DFT results

We ran hybrid DFT (HSE06) on a (100)-oriented surface of Ba-Pd-Zn compound Ba3Pd4Zn4 (space group I-43m, No. 217) (slab thickness = 7.9 Å) and found that its mean density of states in a window of roughly ±0.2 eV centred on EF is 0.383 states/eV per atom.

We ran DFT-PBEsol on a (101)-oriented surface of tantalum copper germanide (Ta5Cu4Ge4) (space group I4/m, No. 87) (slab thickness = 10.3 Å) and found that its mean density of states in a window of roughly ±0.2 eV centred on EF is 0.481 states/eV per atom.

When a (100)-oriented surface of Sr-Pt-Au-Al compound SrPtAuAl5 (space group Imm2, No. 44) (slab thickness = 4.1 Å) is calculated with r²SCAN+D3(BJ)-ATM (remark: doubtful), the mean density of states in a window of roughly ±0.2 eV centred on EF is 0.668 states/eV per atom.

We ran r²SCAN+SOC on a (110)-oriented surface of Y-Zn-Al compound Y2ZnAl (space group P4/mmm, No. 123) (slab thickness = 5.0 Å) (remark: doubtful) and found that its mean density of states in a window of roughly ±0.2 eV centred on EF is 1.074 states/eV per atom.

When the U2SbN2(11-20) surface (space group P-3m1, No. 164) (slab thickness = 3.8 Å) is calculated with DFT (r2SCAN), the mean density of states in a window of roughly ±0.2 eV centred on EF is 0.882 states/eV per atom, the spin polarization near the Fermi level is 89.66 % and the largest single-site spin moment (m_max) is 1.340 μB.

We ran HSE03 on a sheet of Zr2NbSe6 (space group C2/m) (2 layers) and found that its mean density of states in a window of roughly ±0.2 eV centred on EF is 0.307 states/eV per atom.

We ran DFT (r2SCAN) on a (10-10) film of Zr6CO2 (with a thickness of about 15 Å, orientation given in the ordered crystal's own axes) and found that its mean density of states in a window of roughly ±0.2 eV centred on EF is 0.735 states/eV per atom.

When a (001)-oriented surface of Pt-Ni-Zn compound PtNiZn3 (space group C2/c, No. 15) (slab thickness = 6.4 Å) is calculated with HSE12s+SOC, the mean density of states in a window of roughly ±0.2 eV centred on EF is 0.349 states/eV per atom.

When the Sn4SbP2(10-11) surface (space group R-3m, No. 166) (slab thickness = 3.5 Å) is calculated with optB88-vdW, the mean density of states in a window of roughly ±0.2 eV centred on EF is 0.490 states/eV per atom.

We ran DFT (r2SCAN) on a (110) film of Nb-V-Mn compound NbVMn2 (thickness ≈ 10 Å, Fe substituted for the outermost Mn) and found that its mean density of states in a window of roughly ±0.2 eV centred on EF is 0.594 states/eV per atom.

We ran DFT-PBEsol on ordered Hf0.5Zr0.25Ti0.25N (space group R-3m, No. 166) and found that its mean density of states in a window of roughly ±0.2 eV centred on EF is 0.334 states/eV per atom, its Voigt–Reuss–Hill shear modulus is 175.7 GPa, its E_Hill is 434.9 GPa, its elastic stiffness coefficient c11 is 498.7 GPa, its elastic stiffness coefficient c12 is 144.0 GPa and its elastic stiffness coefficient c13 is 185.8 GPa.

We ran DFT (r2SCAN) on the (010) surface of V4NiGa (space group Cmmm) (6.2 Å film) and found that its mean density of states in a window of roughly ±0.2 eV centred on EF is 1.496 states/eV per atom.

When a (010) film of Pd-Ag-Zn compound Pd8AgZn2 (with a thickness of about 10 Å, orientation given in the ordered crystal's own axes) is calculated with DFT-PBEsol, the mean density of states in a window of roughly ±0.2 eV centred on EF is 1.102 states/eV per atom.

We ran HSE12s on a (100)-oriented surface of niobium vanadium germanide (Nb4VGe3) (space group I4/mcm, No. 140) (slab thickness = 10.0 Å) and found that its mean density of states in a window of roughly ±0.2 eV centred on EF is 0.618 states/eV per atom.

When ordered Ba0.5Sr0.25Ca0.25 (space group P4mm, No. 99) is calculated with DFT (r2SCAN), the mean density of states in a window of roughly ±0.2 eV centred on EF is 1.166 states/eV per atom and the mean Fermi speed is 2.195 10⁵ m/s.

We ran hybrid DFT (HSE06) on a (110)-oriented surface of Ba-Y-In compound BaY4In5 (space group P4/mmm, No. 123) (slab thickness = 8.0 Å) and found that its mean density of states in a window of roughly ±0.2 eV centred on EF is 0.654 states/eV per atom.

We ran hybrid DFT (HSE06) on the (110) surface of NbPt2 (space group Immm) (4.6 Å film) and found that its mean density of states in a window of roughly ±0.2 eV centred on EF is 0.428 states/eV per atom.

When the Ba2TaS2Se2(100) surface (space group I4/mmm, No. 139) (slab thickness = 9.5 Å) is calculated with DFT (r2SCAN), the mean density of states in a window of roughly ±0.2 eV centred on EF is 0.330 states/eV per atom.

When hafnium tantalum germanide (HfTaGe) (space group I4/mmm, No. 139) is calculated with hybrid DFT (HSE06), the mean density of states in a window of roughly ±0.2 eV centred on EF is 0.326 states/eV per atom.

When the (11-20) surface of NbCu2 (space group P6/mmm) (6.4 Å film) is calculated with DFT-PBEsol, the mean density of states in a window of roughly ±0.2 eV centred on EF is 0.872 states/eV per atom.

When a (001)-oriented surface of Ni-In-Sn compound Ni8InSn2 (space group Immm, No. 71) (slab thickness = 10.9 Å) is calculated with DFT (r2SCAN), the mean density of states in a window of roughly ±0.2 eV centred on EF is 0.941 states/eV per atom.

When a (11-20)-oriented surface of Ni-Cu-Al compound Ni2Cu2Al3 (space group R3m, No. 160) (slab thickness = 5.4 Å) is calculated with DFT-PBEsol, the mean density of states in a window of roughly ±0.2 eV centred on EF is 0.641 states/eV per atom.

When a (110)-oriented surface of Zr-Pd-Au compound Zr4PdAu (space group P4/mmm, No. 123) (slab thickness = 4.7 Å) is calculated with vdW-DF3-opt2, the mean density of states in a window of roughly ±0.2 eV centred on EF is 1.416 states/eV per atom.

When the (11-20) surface of Mg6Ir2Ag (space group P-3m1) (4.5 Å film) is calculated with DFT (r2SCAN), the mean density of states in a window of roughly ±0.2 eV centred on EF is 0.335 states/eV per atom.

We ran HSE12s on a (100)-oriented surface of Mn-Fe-Pt compound MnFe2Pt (space group I4/mmm, No. 139) (slab thickness = 5.4 Å) (remark: not the ground state) and found that its mean density of states in a window of roughly ±0.2 eV centred on EF is 0.344 states/eV per atom, its spin polarization near the Fermi level is -20.77 % and its largest single-site spin moment (m_max) is 4.442 μB.

When a (11-20)-oriented surface of Co-Ni compound Co3Ni (space group R-3m, No. 166) (slab thickness = 4.9 Å) is calculated with HSE03, the mean density of states in a window of roughly ±0.2 eV centred on EF is 0.273 states/eV per atom, the spin polarization near the Fermi level is 8.36 % and the largest single-site spin moment (m_max) is 2.206 μB.

We ran DFT-PBEsol on a (0001)-oriented surface of Ir-Co-Al compound IrCo2Al4 (space group R-3m, No. 166) (slab thickness = 12.9 Å) and found that its mean density of states in a window of roughly ±0.2 eV centred on EF is 0.594 states/eV per atom.

We ran hybrid DFT (HSE06) on a (10-10) film of Ti-V compound TiV2 (~13 Å thick) and found that its mean density of states in a window of roughly ±0.2 eV centred on EF is 1.101 states/eV per atom.

When a (110)-oriented surface of Ba-Zn-Ga compound Ba5Zn4Ga (space group P4/mmm, No. 123) (slab thickness = 5.6 Å) is calculated with hybrid DFT (HSE06) (remark: doubtful), the mean density of states in a window of roughly ±0.2 eV centred on EF is 0.703 states/eV per atom.

When a (100)-oriented surface of Rh-Pt compound Rh2Pt (space group I4/mmm, No. 139) (slab thickness = 5.4 Å) is calculated with DFT (r2SCAN) (remark: doubtful), the mean density of states in a window of roughly ±0.2 eV centred on EF is 1.964 states/eV per atom.

When InAu2Sb (space group R-3m) is calculated with vdW-DF3-opt2, the mean density of states in a window of roughly ±0.2 eV centred on EF is 0.454 states/eV per atom and the mean Fermi speed is 10.72 10⁵ m/s.

When a sheet of Ni5AsTe2 (space group I4/mmm, No. 139) (3 monolayers) is calculated with rMS-RPBEl, the mean density of states in a window of roughly ±0.2 eV centred on EF is 0.703 states/eV per atom.